Computed values

Ag<sub>3</sub>NbO<sub>4</sub> in C2/c
functional: r²SCAN
second-order elastic constant C<sub>11</sub>: 49.9 GPa
second-order elastic constant C<sub>12</sub>: 52.9 GPa
second-order elastic constant C<sub>13</sub>: 55.2 GPa
second-order elastic constant C<sub>22</sub>: 87.2 GPa
second-order elastic constant C<sub>23</sub>: 73.9 GPa
second-order elastic constant C<sub>33</sub>: 118 GPa